Computed values

Q: What does DFT (r2SCAN) give for HgPt2S3 (#164)?
A: The density is 9.80 g/cm³, the decomposition energy ΔE_d (compound minus competing phases) is -1 meV/atom, the E_coh per atom is 3.89 eV/atom and the electronic DOS g(E_F) is 0.10 per eV per atom.

Q: What does DFT (PBE) give for Tl3NbS4 (#217)?
A: The density is 5.79 g/cm³, the decomposition energy ΔE_d (compound minus competing phases) is -65 meV/atom and the E_coh per atom is 3.83 eV/atom.

Task: estimate the DFT (r2SCAN) result for La2BiO3Br3 (Pmmn).
Answer: density 6.43 g/cm³ and E_coh per atom 5.13 eV/atom

Q: What does r²SCAN+rVV10 give for Cs2AgAuCl6 (#108)?
A: The density is 4.44 g/cm³, the decomposition energy ΔE_d (compound minus competing phases) is 79 meV/atom and the E_coh per atom is 2.94 eV/atom.

Task: estimate the DFT (r2SCAN) result for SrPt2Si2 (#139).
Answer: density 9.55 g/cm³, E_coh per atom 5.41 eV/atom and electronic DOS g(E_F) 0.47 per eV per atom

Q: What does DFT (r2SCAN) give for BaGdCuO2(BO3) (P4bm)?
A: The density is 6.70 g/cm³, the decomposition energy ΔE_d (compound minus competing phases) is -6 meV/atom and the E_coh per atom is 6.09 eV/atom.

Q: What does DFT (PBE) give for LuFe4Al8 (#139)?
A: The density is 5.44 g/cm³, the decomposition energy ΔE_d (compound minus competing phases) is -35 meV/atom, the E_coh per atom is 4.37 eV/atom and the electronic DOS g(E_F) is 0.47 per eV per atom.

Task: estimate the r²SCAN+rVV10 result for K2AgVS4 (#70).
Answer: density 2.99 g/cm³ and E_coh per atom 3.89 eV/atom

Q: What does r²SCAN+U give for RbCr2F6 (#12)?
A: The density is 3.60 g/cm³.

Q: What does DFT (PBE) give for ScCo2Sb (Fm-3m)?
A: The density is 7.88 g/cm³, the decomposition energy ΔE_d (compound minus competing phases) is 72 meV/atom, the E_coh per atom is 4.62 eV/atom and the electronic DOS g(E_F) is 0.20 per eV per atom.

Task: estimate the DFT (PBE) result for LaNi2Sn2 (#11).
Answer: density 7.92 g/cm³, E_coh per atom 4.58 eV/atom and electronic DOS g(E_F) 0.70 per eV per atom

Q: What does DFT (r2SCAN) give for B2 YCd (#221)?
A: The density is 6.40 g/cm³, the decomposition energy ΔE_d (compound minus competing phases) is -63 meV/atom, the E_coh per atom is 2.99 eV/atom and the electronic DOS g(E_F) is 0.82 per eV per atom.

Task: estimate the DFT (r2SCAN) result for Sr3N2(CN2)2 (#2).
Answer: density 3.50 g/cm³ and E_coh per atom 5.33 eV/atom

Task: estimate the r²SCAN+U+rVV10 result for Cs2V2HCl5 (Amm2).
Answer: density 3.52 g/cm³

Task: estimate the DFT (r2SCAN) result for Li2Zn3O4 (#115).
Answer: density 4.80 g/cm³, decomposition energy ΔE_d (compound minus competing phases) 27 meV/atom and E_coh per atom 3.84 eV/atom

Task: estimate the r²SCAN+U result for PbFeGaO4 (#5).
Answer: density 6.09 g/cm³

Q: What does DFT (PBE) give for half-Heusler HoPdSb?
A: The density is 9.17 g/cm³ and the decomposition energy ΔE_d (compound minus competing phases) is -157 meV/atom.

Task: estimate the r²SCAN+rVV10 result for V4O3(PO4)2 (P-1).
Answer: density 4.16 g/cm³, decomposition energy ΔE_d (compound minus competing phases) -10 meV/atom and E_coh per atom 6.06 eV/atom

Task: estimate the DFT (r2SCAN) result for Na2S (P21/m).
Answer: density 2.04 g/cm³, decomposition energy ΔE_d (compound minus competing phases) 43 meV/atom and E_coh per atom 2.93 eV/atom
As measured, Na2S (Fm-3m) has a density of 1.856 g/cm³ (293 K) and a cohesive energy of 204.7 kcal/mol, or 2.959 eV per atom (experimental atomization energy per formula unit).

Task: estimate the DFT (r2SCAN) result for Sr2HfO4 (#55).
Answer: density 6.68 g/cm³ and E_coh per atom 6.46 eV/atom

Q: What does DFT (r2SCAN) give for EuAu2Al2 (#139)?
A: The density is 9.50 g/cm³, the decomposition energy ΔE_d (compound minus competing phases) is 89 meV/atom, the E_coh per atom is 3.89 eV/atom and the electronic DOS g(E_F) is 0.63 per eV per atom.

Q: What does r²SCAN+rVV10 give for Rb2Pt3Se4 (#166)?
A: The density is 6.92 g/cm³, the decomposition energy ΔE_d (compound minus competing phases) is 32 meV/atom and the E_coh per atom is 4.17 eV/atom.

Task: estimate the DFT (PBE) result for Tl2TeCl6 (Fm-3m).
Answer: density 4.43 g/cm³, decomposition energy ΔE_d (compound minus competing phases) 16 meV/atom and E_coh per atom 2.53 eV/atom

Q: What does DFT (r2SCAN) give for RbGaZrF6 (#63)?
A: The density is 3.89 g/cm³, the decomposition energy ΔE_d (compound minus competing phases) is 114 meV/atom and the E_coh per atom is 4.92 eV/atom.

Task: estimate the r²SCAN+rVV10 result for EuYO2(OH)2 (P21/m).
Answer: density 5.64 g/cm³, decomposition energy ΔE_d (compound minus competing phases) 2 meV/atom and E_coh per atom 5.54 eV/atom

Task: estimate the r²SCAN+D4 result for NH2Se3Br2 (#2).
Answer: density 3.70 g/cm³ and decomposition energy ΔE_d (compound minus competing phases) 164 meV/atom

Task: estimate the DFT (PBEsol) result for ReSb2O5 (C2).
Answer: density 7.75 g/cm³

Q: What does DFT (r2SCAN) give for Li7DyS5 (#10)?
A: The density is 2.81 g/cm³ and the decomposition energy ΔE_d (compound minus competing phases) is 14 meV/atom.

Task: estimate the DFT (r2SCAN) result for BaFe2Se4 (Cccm).
Answer: density 4.76 g/cm³ and E_coh per atom 4.10 eV/atom

Q: What does DFT (r2SCAN) give for Ra2AcAgCu2O7 (#47)?
A: The density is 8.63 g/cm³, the E_coh per atom is 4.70 eV/atom and the electronic DOS g(E_F) is 0.20 per eV per atom.

Q: What does DFT (r2SCAN) give for Np3Ir4Ge4 (#71)?
A: The density is 14.50 g/cm³, the decomposition energy ΔE_d (compound minus competing phases) is 91 meV/atom, the E_coh per atom is 5.88 eV/atom and the electronic DOS g(E_F) is 0.65 per eV per atom.

Task: estimate the r²SCAN+U result for FeTcO3 (#33).
Answer: density 6.35 g/cm³